| formula | system | method | remark | λ_eff [angstrom] |
|---|---|---|---|---|
| polar o-phase (Pca21) Hf0.5Zr0.5O2 (001) layer between two grounded Si-terminated CoSi2 (001) contacts | 8 cation planes thick, ordered alloy, fluorite-type CoSi2 strained to fit the film, abrupt single-domain model, polarization counted from cubic fluorite, with 1/2 O added and 1/2 H added for each outermost cation at its top interface, at the bottom electrode | r2SCAN+rVV10 | this method missed its lab check; the electrode is strained by up to 5.1%; an electrode reconstructed; includes any change in the interface's bonding | -0.020 |